{"formula": "HfO₂(-111) (monoclinic, clean surface)", "case": "surface Hf atom (bonded to 6 O, and to Br of the adsorbate; 1.3 Å below the adsorbate-free surface's top heavy atom; one of 4 alike) beside reacted SiBr4 (split into Br3Si (on Hf and O) and Br (on Hf)), coverage 0.76 per nm²", "xc": "HSE06 ΔSCF on r2SCAN+rVV10 geometries", "remark": "its lab check passed, but had no case like this; its calibration, in a metal, may not carry over; other products may be lower; less sure for a transition metal in a compound", "BE(Hf 4f7/2) relative to E_vac of the surface prior to adsorption (single-line experimental calibration) [eV]": 21.55}